r²SCAN+rVV10 predicts that PtSbSe (P2_13) has a magnetic moment of 0.00 μB per atom.
r²SCAN+rVV10 predicts that InGe3Te (R-3m) has a magnetic moment of 0.00 μB per atom.
r²SCAN+U predicts that Ni3Mg2O8 (C2/m) has a magnetic moment of 0.00 μB per atom.
r²SCAN+rVV10 gives Y4N3S (R-3m) a magnetic moment of 0.00 μB per atom.
r²SCAN+rVV10 gives Bi4TaO4(AsO4)3 (P-4) a magnetic moment of 0.00 μB per atom.
vdW-DF3-opt2 predicts that TaS3 (P-1) has a magnetic moment of 0.00 μB per atom.
r²SCAN predicts that Ag3In8Ga (I4/mmm) has a magnetic moment of 0.00 μB per atom.
r²SCAN+rVV10 gives Rb2AuAs (Cmcm) a magnetic moment of 0.00 μB per atom.
r²SCAN gives B5As4P (I-4) a magnetic moment of 0.00 μB per atom.
r²SCAN predicts that HgAg2P8 (P2_1/c) has a magnetic moment of 0.00 μB per atom.
r²SCAN predicts that Au2BaGe2 (I4/mmm) has a magnetic moment of 0.00 μB per atom.
r²SCAN predicts that rock-salt NaF has a magnetic moment of 0.00 μB per atom.